formula, case, theory, remark, result
clean TiN(100), "MoCl5 adsorbed on a full inhibitor layer of pyrrole (bound by pyrrole → C4H4N* + ½ H2; 3.9 per nm²), less one molecule per cell,, 1.78 nm² periodic slab, gas held at 10 Pa", transition-state theory on optB88-vdW//r2SCAN+rVV10, not checked against measurements; with estimated vibrations, "log10 of the equilibrium fractional coverage by the intact molecule, ignoring reactions (400 °C) 0.0"
β-Ga2O3, "point defect C_i, spin magnetic moments of 0 and 1 μB in charge states +4 and +3, respectively", HISS, one charge is never the lowest (negative U); such values missed their lab check, "relaxation energy (charge +4, from the geometry of charge +3) 2.44 eV; Huang Rhys factor (charge +4, from the geometry of charge +3) 53; effective phonon energy (charge +4, along the +4/+3 configuration coordinate) 43 meV; effective phonon energy (charge +3, along the +4/+3 configuration coordinate) 46 meV"
α-cristobalite SiO2(101) with 4.9 single silanols per nm², "etch step (*O)3SiF + HF(g) + H2O(g) → (*O)2SiF2 + *OH + H2O(g) (HF breaking the Si-O back bond, with H2O as the proton's relay), 1.63 nm² cell", HSE06-D3(BJ)//r2SCAN+rVV10, not checked against measurements; a better way to the gas may need less, desorption energy of the gaseous product 0.50 eV
non-crystalline In–Ga–Zn oxide with [In]:[Ga]:[Zn] = 1:3:6, "Zn atom (bonded to 5 O; to 4 O without the defect; 3.86 Å from the defect) at an O vacancy holding one H (charge -1; as H on metal; the missing O was bonded to 2 Ga and 2 Zn; nearest metals Ga at 1.8 Å, Ga at 2.2 Å, Zn at 2.4 Å, Zn at 2.6 Å and Zn at 2.9 Å)", DFT-r2SCAN, "such values missed their lab check; a learned potential made the glass; metals trap two of the electrons, and in HSE06 such forms are almost never as stable as charge +1", quadrupole coupling C_Q of ⁶⁷Zn 18.8 MHz; field-gradient asymmetry η 0.10